Computed values

La [#123] was studied in r2SCAN+rVV10, where its density equals 6.19 g/cc, its decomposition energy (negative if stable) equals 48 meV per atom, its cohesive energy equals 4.18 eV/atom and its DOS(E_F) equals 1.25 per eV per atom. As measured, La (P63/mmc) has a density of 6.166 g/cm³ (given as specific gravity) and a cohesive energy of 103 kcal/mol. Within r2SCAN, Sr3Ga2As2S2 [#166] is found to have a shear modulus G of 38 GPa and an E-modulus of 93 GPa. Lu7ThV8O24 [#6] was studied in r2SCAN (remark: the magnetic order is undecided), where its maximum on-site magnetic moment equals 1.62 μ_B, its magnetization equals 0.02 T, its Fermi-level spin polarization magnitude equals 17 % and its energy of the lowest non-ferromagnetic order relative to the ferromagnetic state equals -5 meV per magnetic atom. Hf2GeTe2 [Pnma] was studied in r2SCAN+D4, where its compression modulus equals 84 GPa.